DFT results

We ran revTPSS on Ta2Ru8Al7Ge in Amm2 and found that its ΔH$_f$ is -0.69 eV per atom.

When TlIn(BO$_3$)$_2$ in R$\bar{3}$ is calculated with r2SCAN, the ΔH$_f$ is -2.00 eV per atom.